Computed values

With DFT (PBEsol), we obtain for Cu (ε = +2% along [001], all other strain components zero) a D(E) averaged from about 0.2 eV below to about 0.2 eV above EF of 0.302 states/eV per atom, a mean magnitude of the group velocity on the Fermi surface of 10.80 10⁵ m/s, a direction-averaged ωp of 9.006 eV, an unscreened plasma energy in the basal plane of 9.002 eV, an intraband plasma frequency ωp (E ∥ c) of 9.014 eV and a ρ0λ averaged over transport directions of 6.596 10⁻¹⁶ Ω m². Experiment gives unstrained Cu (Fm-3m) a plasma energy of 8.88 eV (Drude fit to measured dielectric function) and a plasma energy of 8.7 eV (Drude fit with constant interband permittivity).
With r2SCAN meta-GGA, we obtain for hexagonal ZrO (applied [0001]–[1-100] shear of +3.6%) a D(E) averaged from about 0.2 eV below to about 0.2 eV above EF of 0.030 states/eV per atom, a strain-induced change in total energy of 7.211 meV atom⁻¹ and a shear stress σs of 4.981 GPa.